Calculated properties

Ti₄Nb₃Bi (space group P4/mmm, tetragonal)
functional: r2SCAN meta-GGA
hyperbolic window width: 0.00 eV
mean imaginary dielectric constant ε₂ due to interband transitions at wavelengths of 800 to 2500 nm: 55

Nb₂W₃Mo₂ (space group R3̄m, rhombohedral)
functional: r2SCAN meta-GGA
hyperbolic window width: 0.00 eV
mean imaginary dielectric constant ε₂ due to interband transitions at wavelengths of 800 to 2500 nm: 38